Computed values

r2SCAN, for its lowest face run on tetragonal DyP2Ru2 [I4/mmm] finished: surface energy = 1.25 J/m², work function = 3.90 eV
r2SCAN, for its lowest face run on orthorhombic PtSi2 [Pnnm] finished: surface energy = 0.91 J/m², work function = 4.70 eV